When a Hf atom (bonded to 7 O at 1.99 to 2.61 Å and 1 F at 2.17 Å; bonded to the added F; 0.7 Å into the orthorhombic Hf0.5Zr0.5O2 from the interface) at an O vacancy with added F (charge +1; 0.7 Å into the orthorhombic Hf0.5Zr0.5O2 from the interface) in a stack of orthorhombic Hf0.5Zr0.5O2(100)/amorphous SiO2 stack is calculated with PBEsol ΔSCF on HSE06 geometries (remark: atoms' shifts narrowly missed their lab check; one small model of the interface; the alloy is an ordered stand-in; the frozen core made Hf's shifts 21% too large in test molecules), the Hf 4f core-level shift vs. the average line in pristine orthorhombic Hf0.5Zr0.5O2 is 0.94 eV, the initial-state part of the Hf 4f CLS referenced to the defect-free o-Hf0.5Zr0.5O2 mean line is 0.78 eV and the final-state (screening) component of the Hf 4f binding-energy shift with respect to the mean peak position inside the orthorhombic Hf0.5Zr0.5O2 without the defect is 0.16 eV.

When a Hf atom (bonded to 5 O at 1.94 to 2.55 Å and 1 S at 2.92 Å; 2.0 Å from the defect's centre; 1.4 Å into the amorphous HfO2 from the interface) at an O dangling bond (backed by two Hf) (charge -1; 1.2 Å into the amorphous HfO2 from the interface) in a stack of amorphous HfO2 on monolayer MoS2 is calculated with PBEsol ΔSCF on HSE06+D3(BJ) geometries (remark: atoms' shifts narrowly missed their lab check; one small model of the interface; the frozen core made Hf's shifts 21% too large in test molecules), the change in the same atom's Hf 4f binding energy on introducing the defect is -0.63 eV, the contribution of initial-state effects to the hafnium 4f XPS shift compared with the same atom without the defect is -0.62 eV and the core-hole screening contribution to the Hf 4f shift with respect to the same atom in the absence of the defect is -0.01 eV.